Compound	Space group	Method	V/N [A^3/atom]
La3 P1 Sb5 Y3	No. 1	PET-MAD-S 1.6 (machine-learned potential)	31
Mg2 Se5 Zn3	No. 44	HSE06	24
Ac1 Na1 Pb2 S4	No. 22	r2SCAN	27
CsCrSe2	R-3m	PBEsol	25